DFT results

[DFT (r2SCAN)] MoN9 [I4/m, #87]: magnetic moment per atom = 0.00 Bohr magnetons per atom
[DFT (r2SCAN)] TaMnCo2 [Fm-3m, #225]: maximum magnetic moment on an individual atom = 3.56 μB, magnetization = 1.33 T, absolute spin polarisation at the Fermi level = 81 %, energy of the lowest non-ferromagnetic order relative to the ferromagnetic state = 115 meV per magnetic atom